Calculations on Ga at the Ge position (next to 3 Se) in a sheet of Ge3SSeTe (sublattice concentration 1/12) with LDA (remark: doubtful) yield an E$_{vac}$ − E$_{F}$ of 5.9 eV.
With r²SCAN, we obtain for the (100) Ti$_{2}$Mo$_{2}$CN$_{3}$ surface (Imm2) (5.7 Å thick film) an E$_{vac}$ − E$_{F}$ of 3.6 eV.